Simulation summary

Task: estimate the r²SCAN result for Al2PtRu (#123).
Answer: elastic constant (C11) 323 GPa, elastic constant (C12) 186 GPa, elastic constant (C13) 135 GPa, elastic constant (C33) 396 GPa, elastic constant (C44) 109 GPa and elastic constant (C66) 125 GPa

Q: What does r²SCAN give for AlNi2Ge3 (#20)?
A: The elastic constant (C11) is 255 GPa, the elastic constant (C12) is 74.1 GPa, the elastic constant (C13) is 83.5 GPa, the elastic constant (C22) is 229 GPa, the elastic constant (C23) is 74.6 GPa and the elastic constant (C33) is 256 GPa.

Task: estimate the r²SCAN result for In4Sr3Ba2 (#164).
Answer: elastic constant (C11) 46.0 GPa, elastic constant (C12) 19.8 GPa, elastic constant (C13) 13.3 GPa, elastic constant (C33) 30.7 GPa, elastic constant (C44) 9.3 GPa and elastic constant (C14) 7.1 GPa

Task: estimate the r²SCAN result for FeCr2C (#62).
Answer: elastic constant (C44) 56.0 GPa, elastic constant (C55) 143 GPa and elastic constant (C66) 146 GPa

Task: estimate the r²SCAN result for MgMn6P4 (P-6m2).
Answer: elastic constant (C11) 253 GPa, elastic constant (C12) 55.4 GPa, elastic constant (C13) 63.4 GPa, elastic constant (C33) 190 GPa and elastic constant (C44) 85.0 GPa

Q: What does r²SCAN give for Pd2OCl2 (#141)?
A: The elastic constant (C11) is 106 GPa, the elastic constant (C12) is 26.6 GPa, the elastic constant (C13) is 41.0 GPa, the elastic constant (C33) is 69.8 GPa, the elastic constant (C44) is 9.8 GPa and the elastic constant (C66) is 4.8 GPa.

Q: What does r²SCAN give for Al7Ga5 (#12)?
A: The elastic constant (C46) is 0.0 GPa.

Q: What does r²SCAN give for ZrYLa2P4 (#10)?
A: The elastic constant (C46) is 22.3 GPa.